First-principles data

We ran HSE on Li2NiF4 (P1) and found that its volume is 10.2 Å^3/atom.

We ran GGA-PBE on La2MoO6 (I-42m) and found that its formation energy from the elements is -2.89 eV per atom.

We ran r²SCAN+rVV10 on ordered Sn0.5Si0.5S2 (I-4) and found that its net magnetic moment μ is 0.00 Bohr magnetons per atom.

We ran GGA-PBE on PdPt3Al2 (P2_1/m) (without spin polarization) and found that its volume is 14.9 Å^3/atom.

When CoTaO4 (C2/m) is calculated with r²SCAN+U, the net magnetic moment μ is 0.00 Bohr magnetons per atom.

We ran r²SCAN+U on MnF3 (P6/mmm) and found that its D_calc is 3.02 g/cm³, its decomposition energy ΔE_d (compound minus competing phases) is 33 meV per atom and its DOS at the Fermi level is 0.16 per eV per atom. In experiments on MnF3 (triclinic, distorted rhombohedral, P-1), the density is 3.66 g/cm³ (powder, X-ray diffraction).

When CsFeF3 (P-1) is calculated with r²SCAN+U, the maximum local moment m_max is 3.46 μ_B, the J_s is 0.28 T and the lowest energy among non-FM spin configurations, referenced to FM is -14 meV per magnetic atom. In the lab, CsFeF3 (6H, P63/mmc) shows a saturation moment per atom of 0.262 μB.

We ran r²SCAN on Fe2TaSi (Fm-3m) and found that its D_calc is 10.73 g/cm³, its decomposition energy ΔE_d (compound minus competing phases) is 107 meV per atom, its cohesive energy (E_coh) is 5.78 eV per atom and its DOS at the Fermi level is 0.26 per eV per atom.

We ran r²SCAN+U on Fe2OCl4 (P-1) and found that its formation energy from the elements is -1.14 eV per atom.

When La3Bi5O8Te4 (Cm) is calculated with r²SCAN+D4, the D_calc is 8.36 g/cm³ and the decomposition energy ΔE_d (compound minus competing phases) is 36 meV per atom.

When K4CuO2Br2 (Ibam) is calculated with r²SCAN, the volume is 26.9 Å^3/atom.

When ScHfB4 (P6/mmm) is calculated with r²SCAN, the formation energy from the elements is -1.00 eV per atom.

We ran r²SCAN+rVV10 on FeSbTe (P2_1/c) and found that its formation energy from the elements is -0.01 eV per atom.

When Hg3ZrF10 (Cmcm) is calculated with PBE0, the theoretical minimum vertical gap between the valence and conduction bands is 4.45 eV, the bandgap calculated with spin–orbit coupling (SOC) is 4.23 eV, the D_calc is 8.08 g/cm³ and the decomposition energy ΔE_d (compound minus competing phases) is 58 meV per atom.

When Li4CrN3 (Ibca) is calculated with HSE, the theoretical minimum vertical gap between the valence and conduction bands is 1.19 eV.

We ran r²SCAN on Ti2RhSi2 (P4/mbm) and found that its volume is 14.5 Å^3/atom.